DFT results

compound	case	theory	remark	NN distance around Sc [angstrom]
interstitial Sc in amorphous Si3N4	charge 0, mean over cells' lowest sites	r2SCAN	this method missed its lab check; a learned potential made the glass; the guest binds to a flaw of the glass in some cells; charge or spin leaves the guest in some cells	2.11
interstitial Sc in amorphous SiO2	charge +3, mean over cells' lowest sites	r2SCAN	this method missed its lab check; a learned potential made the glass	2.00